Co(CH2CHCH2)(CO)3* dissociation to Co(CH2CHCH)(CO)3* and H* on the Co/Si-terminated CoSi(100) surface at a preadsorbed I coverage of 5.1 nm⁻² (surface cell area 1.56 nm²) was studied in harmonic transition-state theory on optB88-vdW//rev-vdW-DF2 (remark: the same calculation in rev-vdW-DF2 missed its lab check on clean surfaces' barriers; may be too fast, as any rise to the separated fragments isn't counted), where its decadic logarithm of the forward rate coefficient in s⁻¹ at 200 °C equals -8.8, its decadic logarithm of the forward rate coefficient in s⁻¹ at 300 °C equals -5.5, its decadic logarithm of the forward rate coefficient in s⁻¹ at 400 °C equals -3.2 and its log10 of the reactive sticking probability at 300 °C, assuming no blocking by the layer equals -18.4.
Within binary-encounter-Bethe (BEB) theory on G0W0 levels//ωB97X-D3(BJ), gaseous GaMe3(OMe2) (name: (dimethyl ether)trimethylgallium) (remark: not checked against measurements) is found to have a total electron-impact ionization cross section at 70 eV of 21.2 Å², a total electron-impact ionization cross section at 100 eV of 20.7 Å², a total electron-impact ionization cross section at 200 eV of 16.7 Å², a total electron-impact ionization cross section at 500 eV of 10.1 Å² and a total electron-impact ionization cross section at 1000 eV of 6.21 Å².
outward diffusion of N at the Al-terminated γ-TiAl(110) surface (indices of the four-atom cell, 1.5 N atoms/nm², from its most stable site up to 2.15 Å deep to that on the surface) was studied in rev-vdW-DF2 (remark: not checked against measurements), where its overall energy barrier without zero-point correction equals 1.90 eV and its ZPE-corrected barrier minus uncorrected barrier equals -0.02 eV.
The Nb_W-H_i associate in tungstenite (WS2) in P6_3/mmc (2H polytype, at the measured lattice, charge 0, C2v symmetry, local vibrational mode: the highest of 5) was studied in DFT-PBEsol, where its ν_harm equals 1611 cm⁻¹.
Within DFT (r2SCAN), Zn at the Cu(111)/Ti(0001) coincidence interface (substitution at the Cu site under greatest compression, one solute per 0.66 nm², 4:3 surface-cell ratio, relative rotation 30°, Ti under -0.6% and -0.6% strain) (remark: not checked against measurements; an idealized interface, with no sites tried inside the Ti) is found to have a segregation energy relative to a substitutional site in bulk Cu (negative = favorable segregation) of -0.01 eV.
Within PBEsol ΔSCF on r²SCAN+rVV10 geometries, a surface O atom (bonded to 2 Hf, and to In of the adsorbate; 0.7 Å below the adsorbate-free surface's top heavy atom) beside the adsorbed product of the step O-H* + InMe3 → O-InMe2* + CH4 on hydroxylated (-111) face of monoclinic-phase HfO2 bearing 2.3 terminal and 2.3 bridging OH groups per square nanometer (adsorbate coverage of 0.76 per nm²) (remark: its lab check passed, but had no case like this; the product may have lower forms) is found to have a binding energy Eb of the oxygen 1s level with respect to the vacuum level of the surface without adsorbates (calibrated to one measured line) of 535.00 eV and a XPS chemical shift of O 1s from the substrate component of -0.35 eV.
Within one-shot HSE06 on r²SCAN+rVV10 orbitals and geometries, a free-standing wurtzite (P6_3mc) ZnO(0001) slab with 7 cation layers (2×2 cell (36 Å²), OH⁻ on the +P face and H⁺ on the −P face, 2 each, 1 Be-for-Zn substitution(s) in the middle layers) (remark: not checked against measurements; sensitive to the arrangement of H; the k-mesh can miss a band edge) is found to have an IP of the P+ surface of 5.32 eV, an IP (P⁻ surface) of 5.54 eV, an electron affinity χ of the positively poled surface of 2.84 eV, an electron affinity of the negative polar surface of 3.06 eV and a theoretical energy gap (counting any surface states) of 2.49 eV.
Within rev-vdW-DF2, Ni(cyclo[CCHCHCHCH])(NO)* → Ni(NO)* + cyclo[CCHCHCHCH]* on Al-terminated NiAl(100) (remark: this method puts whole depositions too far uphill; an adsorbate's ring lies on the surface, and has nearly left its metal) is found to have a reaction energy for separately adsorbed reactants and products of 0.16 eV.
Within hybrid DFT (HSE06), the B_Si–H complex near the Si(001)/HfO2 interface (0.0 Å into the amorphous HfO2 from interface 1, the upper (001) face of silicon against HfO2) (remark: one site in one model; the passivant doesn't stay bonded at the defect; this method missed its lab check) is found to have an isotropic HFCC (29Si) of the atom with the largest spin population, charge state -1 of -206.1 MHz.
The Ca_Ga-Ge_Ga associate in monoclinic Ga2O3 (most stable geometry for each charge state) was studied in hybrid DFT (HSE06) (remark: not checked against measurements), where its relaxation volume in charge state 0 equals 11.4 Å^3, its strain derivative of the formation energy in charge state 0 under tensile biaxial strain in the (001) plane equals -212 meV/% and its strain derivative of the defect formation energy under uniaxial tension along [100], charge state 0 equals -50 meV/%.
Within RPBE ΔSCF on r²SCAN+rVV10 geometries, an O atom (bonded to P, and to Ru of the surface) of intact adsorbed BuPO3H2 on Ru(0001), with a quarter layer of O in hcp hollows (2×2) (coverage 0.57 per nm²) (remark: not checked against measurements) is found to have a core-level O 1s binding-energy shift (relative to O bonded to P in gaseous BuPO3H2, after adding the adsorbate-free surface's work function) of -0.51 eV.
The reaction O-Ge(OEt)3* + Te(SiMe3)2 → O-Ge(OEt)2(Te(SiMe3))* + SiMe3(OEt) (ligand swap with a co-reactant; following O-H* + Ge(OEt)4 → O-Ge(OEt)3* + EtOH; the grafted Ge is bonded to one O of the surface) on α-cristobalite SiO2(101) with a single-silanol density of 4.9 nm⁻² (1.63 nm² supercell) was studied in r²SCAN+rVV10 (remark: so low a frequency is only rough), where its lower limit for the imaginary reaction-coordinate frequency of the activated complex equals 92 cm⁻¹.
Within rev-vdW-DF2, the band of the C-H stretch of CH bonded to two C and Mo (2 modes per cell) at the reacting site after the step C5H5* → C5H4* + H* (earlier: Cp is adsorbed alone) on clean (110) surface of molybdenum (cell area 1.1 nm²) (remark: the product may have lower forms) is found to have a bond length averaged over the stretching bonds of 1.091 Å.
a freestanding ZrO2 membrane with (101) faces and 6 cation layers, derived from the tetragonal P42/nmc polymorph (indexed on a 3.6 × 3.6 × 5.2 Å cell, with 2 H2O taken up on each face, doped with 2 La for Zr and 1 O vacancy per 45 Å² cell, dopants in the outermost cation layer) was studied in r²SCAN+rVV10 (remark: not checked against measurements; includes a lasting rearrangement of the host), where its mean change on doping in the bond vectors of cation layer 1, counted from the face near the dopants equals 0.84 Å, its mean change on doping in the bond vectors of cation layer 2, counted from the face near the dopants equals 0.49 Å, its mean change on doping in the bond vectors of cation layer 3, counted from the face near the dopants equals 0.14 Å, its mean change on doping in the bond vectors of cation layer 4, counted from the face near the dopants equals 0.05 Å, its mean change on doping in the bond vectors of cation layer 5, counted from the face near the dopants equals 0.02 Å and its mean change on doping in the bond vectors of cation layer 6, counted from the face near the dopants equals 0.02 Å.
the [Ni(NH3)4(H2O)2]³⁺ complex in water (octahedral, spin multiplicity 2) was studied in ωB97M-V/SMD//B3LYP-D4 with no outer waters, where its WBI of the Ni–N bond to ammonia equals 0.40, its minimum Ni–water Wiberg bond order equals 0.16 and its max. WBI(Ni–OH2) equals 0.17.
(Sr, Ta) co-doped monoclinic Hf0.5Zr0.5O2 (P21/c) with 3.12% Sr and 6.25% Ta on the cation sites (fully relaxed Zr15Hf14Ta2SrO64 supercell, one special quasi-random structure) was studied in DFT (r2SCAN), where its average clamped static dielectric constant equals 19.7, its lowest principal static dielectric constant at constant strain equals 15.9, its intermediate principal component of the static permittivity tensor (clamped) equals 20.7 and its highest principal static relative permittivity at constant strain equals 22.5.
The reaction NH3 → NH2* + H* (dissociative adsorption) on adsorbate-free InP(110) (1.47 nm² surface cell) was studied in r²SCAN+rVV10, where its zero-point energy correction to the activation energy from the adsorbed state equals -0.14 eV, its ZPE correction to the transition state energy, referenced to the separated reactants equals -0.04 eV, its zero-point vibrational contribution to ΔE_ads in the pre-reaction state equals 0.11 eV and its change in zero-point energy from the separated reactants to the product equals -0.01 eV.
the gas-phase reaction of CpNi(allyl) with SiCl(CH3)3 to give CpNiCl and Si(CH2CHCH2)(CH3)3 was studied in ωB97M-V//ωB97X-D3(BJ) (remark: not checked against measurements), where its enthalpy of reaction at 298 K equals 33.1 kJ mol⁻¹, its Gibbs free energy of the products relative to the reactants at 100 °C and 1 bar equals 21.0 kJ mol⁻¹, its Gibbs free energy of the products relative to the reactants at 200 °C and 1 bar equals 18.7 kJ mol⁻¹, its Gibbs free energy of the products relative to the reactants at 300 °C and 1 bar equals 16.6 kJ mol⁻¹ and its Gibbs free energy of the products relative to the reactants at 400 °C and 1 bar equals 14.6 kJ mol⁻¹.
Within a mean-field microkinetic model on RPBE//rev-vdW-DF2 (worse than guessing on published processes), thermal ALD of TaN on N-terminated ε-TaN(10-11) from TaBr5, then N2H4 (doses: 10 Pa for 2 s then 100 Pa for 10 s, with 5 s purges) (remark: this model missed its lab check; the model lacks some of a nitride's states, so a lack of growth may be false; no growth of TaN; that may be false, as this functional puts deposition too far uphill) is found to have a net N GPC at 100 °C of 0.00 atoms/nm², a net Ta GPC at 100 °C of 0.00 atoms/nm², a net N GPC at 200 °C of 0.00 atoms/nm², a net Ta GPC at 200 °C of 0.00 atoms/nm², a net N GPC at 300 °C of 0.00 atoms/nm² and a net Ta GPC at 300 °C of 0.00 atoms/nm².
Within PBEsol on HSE06 geometries, Mo_Zr in monoclinic ZrO2 in P2_1/c (charge -1, spin 3/2, about C1 symmetry, nucleus: O with 2 Zr at 2.00 to 2.13 Å and 1 Mo at 2.03 Å, 2.03 Å from the atom with the most spin) is found to have a ¹⁷O isotropic hyperfine coupling constant of 1.58 MHz, an anisotropic ¹⁷O hyperfine coupling constant b (A∥ = a + 2b) of 1.72 MHz, an e²qQ/h for ¹⁷O of -1.28 MHz and a spin-up minus spin-down electron count in the atom's Voronoi cell of 0.097 electrons.
the aqueous oxidation of the Ge-Si bond of GeH(SiH3)(OH)-SiH3 (a cluster model of SiGe) by peracetic acid with HF (3 further explicit waters, etchant at 1 mol/L, its parts already together, multistep oxidation) was studied in ωB97M-V/SMD//B3LYP-D4 (remark: this method missed its lab check; the change with temperature is unreliable; ωB97M-V's barriers for Ge and SiGe are far above those from measured etch rates), where its Gibbs free energy barrier at 80 °C (largest rise from the reactants or any preceding minimum) equals 92.2 kJ mol⁻¹ and its decadic logarithm of the Eyring–Polanyi rate per bond in s⁻¹ at 80 °C with the pre-formed etchant complex at 1 mol dm⁻³ equals -0.8.
the reaction Al(CH3CH(CH2)CH3)2(Cp)* → Al(CH3CH(CH2)CH3)2* + (Cp)* on Al/Ru-terminated RuAl(110) was studied in harmonic transition-state theory on RPBE//rev-vdW-DF2 (remark: an adsorbate's ring lies on the surface, and has nearly left its metal), where its decadic logarithm of the forward rate coefficient in s⁻¹ at 200 °C equals 12.7, its decadic logarithm of the forward rate coefficient in s⁻¹ at 300 °C equals 13.0 and its decadic logarithm of the forward rate coefficient in s⁻¹ at 400 °C equals 13.1.
La on Zr's site (2.9 Å into the orthorhombic Hf0.5Zr0.5O2 from the electrode's outer plane that the polarization points away from; nearest its centre are La at 0.0 Å, O at 2.2 Å and O at 2.3 Å) in a stack of TiN(111)–orthorhombic Hf0.5Zr0.5O2–TiN(111) sandwich structure with its oxygen content raised by 5.6 atoms/nm² was studied in PBEsol on r²SCAN geometries (remark: atoms' shifts narrowly missed their lab check; one small model of the interface; the oxide has a head-to-head domain wall), where its defect-induced O 1s core-level binding-energy shift without final-state effects, for an individual atom 3.0 Å from the defect centre equals 0.08 eV, its defect-induced Ti 2p core-level binding-energy shift without final-state effects, for an individual atom 3.1 Å from the defect centre equals -0.14 eV, its defect-induced O 1s core-level binding-energy shift without final-state effects, for an individual atom 3.2 Å from the defect centre equals 0.00 eV, its mean initial-state Hf 4f core-electron binding energy shift (ΔCEBE) induced by the defect on 2 atoms lying 3.5 Å from its centre equals -0.17 eV, its defect-induced Zr 3d core-level binding-energy shift without final-state effects, for an individual atom 3.6 Å from the defect centre equals -0.12 eV and its mean initial-state O 1s core-electron binding energy shift (ΔCEBE) induced by the defect on 2 atoms lying 3.6 Å from its centre equals -0.08 eV.
W_i in ordered AlSb0.5As0.5 in P-4m2 (chemically ordered alloy) was studied in r²SCAN+rVV10 with HSE06 band edges (remark: a lower state may be missing; spin-orbit coupling matters here, and is left out; less sure for a partly filled d or f shell; a charge may not be stable), where its (2+/+) double donor level above the valence band equals 0.29 eV and its (2+/+) double donor level below the conduction band equals 1.04 eV.